{"compound": "interstitial H in amorphous In-Si oxide (In:Si = 14:1)", "system": "mean over sites", "method": "HSE06 (relaxed in HSE06)", "remark": "a learned potential made the glass; probably too shallow; leaves out levels buried in the valence band, so may be too shallow", "occupied H single-particle level referenced to the conduction band edge, charge -1 [eV]": -1.57}